First-principles data

Compound & Case & Theory & Remark & Result \\
\hline
surface reaction between Al(CH₃)₃* and RuF₅* giving Al(CH₃)₃F* and RuF₄* on ruthenium (0001) & - & r2SCAN+rVV10//rev-vdW-DF2 & this method puts whole depositions too far uphill; a bond is so stretched that an adsorbate may be little more than its pieces; a pose with a barely broken bond is lower & reaction energy for separately adsorbed reactants and products -1.79 eV \\
the reaction CH3C(CH3)O* → CH3CCH3* + O* on Al-terminated Al3Ti(110) & - & RPBE//rev-vdW-DF2 & not checked against measurements & reaction energy for separately adsorbed reactants and products -1.22 eV \\
clean (100)-oriented TiN surface & reaction [C2H5O]* + HfCl4 → Cl* + [C2H5O]HfCl3 at a full inhibitor layer of ethanol (bound by EtOH → C2H5O* + ½ H2; 6.7 per nm²), less one molecule per cell,, surface cell area 1.78 nm² & rev-vdW-DF2//r2SCAN+rVV10 & not checked against measurements & reaction energy including product desorption, relative to the separated reactants 0.17 eV \\
the reaction BH2N(CH3)2* → BHN(CH3)2* + H* on Mo(110) & - & optB88-vdW//rev-vdW-DF2 & not checked against measurements & reaction energy for separately adsorbed reactants and products 0.05 eV \\
surface reaction Mo(NH$_3$)(OH)(ads) → Mo(NH$_2$)(OH)(ads) + H(ads) on the Mo/N-terminated (001) plane of β-Mo$_2$N & - & rev-vdW-DF2 & this method puts whole depositions too far uphill; the program warned about an electronic state & reaction energy for separately adsorbed reactants and products -1.17 eV \\
Cu native-oxide surrogate, Cu$_2$O(100) with 5.6 bridging OH per square nanometer & reaction O-H* + Ru(cymene)(chd) → O-Ru(cymene)(chd·H)* (Ru(cymene)(chd) = (1,3-cyclohexadiene)(p-cymene)ruthenium), surface cell area 1.43 nm² & rev-vdW-DF2//r2SCAN+rVV10 & not checked against measurements & final-state energy with products adsorbed, relative to reactants at infinite separation -0.17 eV \\
CH$_2$CCCHCHCHCO* dissociation into CH$_2$CCCHCHCH* and CO* on Rh(211) & - & rev-vdW-DF2 & not checked against measurements & reaction energy for separately adsorbed reactants and products -0.74 eV \\
dehydrated a-SiO$_2$ (1.4 free OH nm⁻², strained and exposed Si) & reaction SiMe3(NMe2) → SiMe3* + NMe2* (opening one of the surface's Si-O bonds; SiMe3(NMe2) = (dimethylamino)trimethylsilane), surface cell area 1.45 nm² & HSE06-D3(BJ)//r2SCAN+rVV10 & not checked against measurements; one patch of a glass that a learned potential made; the slab has a lower form & final-state energy with products adsorbed, relative to reactants at infinite separation -3.78 eV \\
a-HfO$_2$ with an OH site density of 6.7 sites/nm² & reaction C5H13O3Si* + H2 → C5H14O3Si + H* at a full inhibitor layer of trimethoxy(propyl)silane (bound by Si(nPr)(OMe)3 + H* → SiC5H13O2* + CH4O; 2.5 per nm²), surface cell area 1.19 nm² & ωB97M-V//r2SCAN+rVV10 & r2SCAN+rVV10 missed its lab check on layers' densities and losses; one patch of a glass that a learned potential made; the reference surface relaxed to a lower form & final-state energy with products adsorbed, relative to reactants at infinite separation 1.64 eV; reaction energy including product desorption, relative to the separated reactants 2.76 eV; desorption energy of the gaseous by-product 1.12 eV \\
clean (110) surface of tungsten & reaction [C5H7O2]* + MoOCl4 → Cl* + [C5H7O2]MoOCl3* at a full inhibitor layer of acetylacetone (enol) (bound by Hacac → C5H7O2* + ½ H2; 2.7 per nm²), surface cell area 1.48 nm² & optB88-vdW//r2SCAN+rVV10 & not checked against measurements; other bonds change too & final-state energy with products adsorbed, relative to reactants at infinite separation -1.16 eV \\
clean Si(001)-(2×1) apart from the reaction site & reaction SiH2* → Si* + H2(g) (elimination from an adsorbed fragment; the group's H leaves with one of its own H atoms) bridging the two atoms of one dimer (Si and Si), 2.36 nm² supercell & RPBE//r2SCAN+rVV10 & not checked against measurements & reaction energy including product desorption 1.33 eV; surface reaction energy excluding product desorption 1.35 eV; desorption energy of the gaseous product -0.01 eV \\